## clean TiN(100), reaction [C4H7O2]* + Ru(tmm)(CO)3 → [C4H7O2]Ru(tmm)(CO)2* + CO (Ru(tmm)(CO)3 = tricarbonyl(trimethylenemethane)ruthenium) at a full inhibitor layer of butanoic acid (bound by nPrCOOH → C4H7O2* + ½ H2; 5.6 per nm²), 1.78 nm² cell
r²SCAN+rVV10 results
remark: not checked against measurements; from a constrained structure, not a true saddle; its electronic state is in doubt
barrier height measured from the adsorbed state: 7.35 eV